Simulation summary

HSE06 predicts that iron on the zirconium site in rhombohedral O₆Pb₂TiZr [R3m] has a distance from the Fe atom to its nearest neighbour, O (charge +1) of 1.74 Å, a displacement of the Fe atom from the lattice site (charge +1) of 0.21 Å, a distance from the Fe atom to its nearest neighbour, O (charge -1) of 1.90 Å, a displacement of the Fe atom from the lattice site (charge -1) of 0.16 Å, a distance from the Fe atom to its nearest neighbour, O (charge -2) of 1.99 Å and a displacement of the Fe atom from the lattice site (charge -2) of 0.10 Å. HSE06 on r²SCAN geometries gives an O atom (neighbours Ga at 1.98 Å (which has 5 O), Ga at 2.05 Å (4 O), In at 2.08 Å (3 O); 2.33 Å from the defect) at an O vacancy with one H 2.5 Å away (charge 0; as H on metal; the missing O was bonded to 1 In, 1 Ga and 1 Zn; the metals nearest to the vacant site are In at 2.0 Å, Zn at 2.2 Å, In at 2.6 Å, Ga at 3.1 Å and Zn at 3.1 Å) in low-density amorphous structure of InGaZnO₄ at 5.24 grams per cubic centimetre (remark: a learned potential made the glass; this form is never the stable one in HSE06) a net s spin on the atom (in its PAW sphere) of 0.003 electrons and a net p spin on the atom (in its PAW sphere) of 0.061 electrons. r²SCAN+rVV10 gives the etch step *HfCl2 + HCl(g) → *HfCl2-Cl + H (on 1 O), where Cl is shared with Hf (HCl splitting its H-Cl bond; once the site has reacted with 2 HCl) on bare monoclinic HfO2(001) (1.06 nm² cell) (remark: not checked against measurements; the surface is metastable, as it has a lower form) a reaction energy (from the separated reactants to the product) of -1.06 eV. r²SCAN+rVV10//rev-vdW-DF2 predicts that the reaction Al(N(CH3)2)2(acac)* → Al(N(CH3)2)2* + acac* on Al/Cu-terminated θ-CuAl2(101) (acac: acetylacetonate) (remark: the same calculation in rev-vdW-DF2 missed its lab check; the surface itself rearranges) has an activation barrier from the adsorbed reactant of 0.96 eV and an energy of the transition state relative to the gas-phase reactant of -1.61 eV. r²SCAN gives tungsten on the silicon site in cubic NiSi₂ [Fm3̄m] (remark: not checked against measurements; the real crystal may never be dilute in its defects; only metastable, as the same atoms are lower as a pair) a formation energy relative to that of W's most stable site (extreme Ni-rich limit, where a native defect costs no energy) of 0.95 eV. r²SCAN+rVV10 + transition-state theory with a kT/h prefactor predicts that an unbroken Zn-O bond near the interface between amorphous Al₂O₃ and ZnO(112̄0) (0.1 Å into the ZnO from interface 1, total charge 0, reaction: Zn-O + H2 → Zn-H + H-O) (remark: one path at one site in one model; the reactants have a lower arrangement; not checked against measurements) has a log10 of the zero-point-corrected forward rate per second (at 125 °C) of 10.6 and a log10 of the zero-point-corrected forward rate per second (at 400 °C) of 11.7. HSE06 on r²SCAN+rVV10 geometries gives sphalerite-type AlN with Mg and V occupying 25% and 12.5% of the cation sublattice, respectively (σ = 0, single SQS configuration, Al₃₀Mg₁₂V₆N₄₈) (remark: this method missed its lab check) a calculated band gap (counting any defect levels) of 1.52 eV. r²SCAN+rVV10 predicts that Hf(NMe2)4 adsorbed on fluorinated MgO(111), with 13.1 bridging F per nm² (coverage 1.09 per nm², intact) (remark: a dense layer's value rather than a lone molecule's) has a deformation energy of the surface of 0.01 eV, a deformation energy of the adsorbate of 0.21 eV, an interaction energy of the deformed adsorbate and surface of -0.74 eV and a nonlocal dispersion term of the adsorption energy of -0.63 eV. r²SCAN predicts that Ge on Si's site next to interstitial Na in alpha-quartz SiO2 [P3221] (net spin 1 μB at charge 0 and 0 μB at charge -1, in a metastable form at charge 0) (remark: it has rearranged away from the named sites; one charge is never the lowest (negative U); this method missed its lab check) has a transition level above valence band (0/-1) of 3.15 eV and a transition level below conduction band (0/-1) of 3.45 eV. rev-vdW-DF2 gives SiH₃ adsorbed on Si-terminated MnP-type RhSi(011) (axes b < a < c) precovered with 12.6 Si per nm² (supercell area of 1.58 nm²) (remark: this method missed its lab check on clean surfaces; an adsorbed state may be short-lived; the search may have missed a lower arrangement of the layer) a change in adsorption energy from the clean surface (positive if weaker) of 0.48 eV. HSE06 on r²SCAN geometries predicts that an O atom (bonded to 3 Ga; 2.68 Å from the defect) (the lower in coupling of 2 such) at an O vacancy holding one H (charge +1; as H on metal; the missing O was bonded to 1 In and 2 Ga; nearest metals Ga at 1.8 Å, Ga at 1.9 Å, In at 2.4 Å, Ga at 3.2 Å and Ga at 3.5 Å) in non-crystalline In–Ga–Zn oxide with [In]:[Ga]:[Zn] = 1:4:1 (remark: such values missed their lab check; a learned potential made the glass) has a quadrupole coupling C_Q of ¹⁷O of 6.25 MHz. r²SCAN+rVV10 predicts that the etch step *InCl + HCl(g) → *InCl-Cl + H (on 1 As) (HCl splitting its H-Cl bond; once the site has reacted with 1 HCl) on bare In0.5Ga0.5As(110) (1.46 nm² cell) (remark: not checked against measurements; the alloy is an ordered stand-in) has an adsorption energy before reaction (negative if bound) of -0.66 eV. HSE06 gives silicon on the carbon site neighboring scandium on the silicon site in 4H-CSi [P6₃mc] (lowest formation energy configuration for each q) (remark: not checked against measurements) a change in formation energy at a hydrostatic volume change of -1.5% (charge +3, Fermi level at the valence band top) of 231 meV, a change in formation energy at a hydrostatic volume change of +1.5% (charge +3, Fermi level at the valence band top) of -231 meV, a change in formation energy at -2% biaxial strain in the (001) plane (charge +3, Fermi level at the valence band top) of 458 meV, a change in formation energy at +2% biaxial strain in the (001) plane (charge +3, Fermi level at the valence band top) of -66 meV, a change in formation energy at -1% strain under uniaxial stress along [100] in the most favourable orientation (charge +3, Fermi level at the valence band top) of 119 meV and a change in formation energy at +1% strain under uniaxial stress along [100] in the most favourable orientation (charge +3, Fermi level at the valence band top) of -16 meV. r²SCAN+rVV10 gives rock salt-type AlN:B,Gd (8.33% B, 8.33% Gd, relative to all cations) (σ = 0, single SQS configuration, Al₄₀B₄Gd₄N₄₈) (remark: not checked against measurements) a lattice constant a of 4.170 Å. rev-vdW-DF2 predicts that CHCCHC* → CCHCC* + H* on Ir(100) (remark: not checked against measurements) has a reaction energy (each species adsorbed separately) of 0.35 eV. r²SCAN on HSE06 geometries gives Si on Hf's site next to Ti on Hf's site in HfSiO4 [I41/amd] (charge +1, spin 1/2, about C1 symmetry, nucleus: Si with 5 O at 1.72 to 1.85 Å and 1 Si at 2.53 Å, part of the defect, 3.05 Å from the atom with the most spin) (remark: the isotropic part lacks core polarization) an isotropic ²⁹Si hyperfine coupling a of 2.29 MHz and an axial ²⁹Si hyperfine coupling b (A∥ = a + 2b) of -0.36 MHz.